Cs₂KMoBr₃Cl₃ (Fmm2) | HSE06 | formation energy: -1.66 eV/atom
B4Te3SeS4 (P1) | r2SCAN | calculated bandgap energy: 1.17 eV
Zn₃Ga₂Ge₃N₈ (P4̄), neutral Ga-site vacancy (site 2 of 2), 32-atom cell, μ_i = μ_i(pure element) | r2SCAN+D3(BJ) | ΔE_f: 7.00 eV
Ti4VGe3 (I4/mcm), (100) surface, 9.9 Å film | PBEsol | workfunction: 4.04 eV
Y₄SiAs₂Se (I4̄m2), P atom occupying an As lattice site (site 2 of 2), 1 of 8 replaced | mBEEF | DOS near E_F (about ±0.4 eV): 0.134 states/eV per atom
TiSn₃S₂Se₆, Te atom occupying a S lattice site (next to 2 Sn and 1 Ti) in a sheet, x_Te = 12.5% | HSE06 | distance between the outermost atomic planes: 3.500 Å | average of the 3 shortest interatomic distances from the doping site: 2.847 Å | per-atom area change ΔA/A_0: 0.788 %
TlAt (Fm3̄m), (001)-oriented surface, 14.0 Å thin film | r2SCAN+rVV10+SOC | ionisation energy: 4.79 eV
ScInAl2N4 (R-3m), O substituting for N (site 1 of 5), 4.17% O | PBEsol | calculated largest spacing between adjacent energy levels near the Fermi level: 1.299 eV | calculated energy separation between the highest filled and lowest empty states: 0.000 eV
Zn₄S₃Te (R3m), (112̄0)-oriented surface, 3.9 Å thin film | r2SCAN+D3(BJ)-ATM | calculated minimum vertical band gap: 3.231 eV
Mo2WPt6Cu3 (Cmmm) | EAM (force field) | mean atomic volume: 14.5 Å³ per atom
stannite Cu₂HgGeTe₄ (I4̄2m), (100)-oriented surface, 9.2 Å thin film | r2SCAN (remark: doubtful: the gap is so narrow that the bands may be crossed or inverted) | calculated minimum vertical band gap: 0.247 eV
TlInCuCl2Br2 (Cmcm) | OFR2 (remark: doubtful: it includes the strain energy of another functional's geometry) | E_mix (ref. Tl₂CuCl₂Br₂ and In₂CuCl₂Br₂, both I4/mmm): -2.409 meV atom⁻¹